Simulation summary

[r2SCAN] BaAt2·2H2O (space group C2/c): volume = 20.0 Å³ per atom
[r²SCAN+rVV10] C12H21CuN2Si (space group P-1): volume = 8.8 Å³ per atom
[r2SCAN] Hf1 S8 V4 (space group P63/mmc): volume = 17.6 Å³ per atom
[r2SCAN] Ca3 Rh2 Zn1 (space group R-3c): volume = 24.1 Å³ per atom